| crystal | symmetry | functional | calculated band gap [eV] |
|---|---|---|---|
| InNi2Zr2Sb | Pm, monoclinic | DFT-r2SCAN | 0.35 |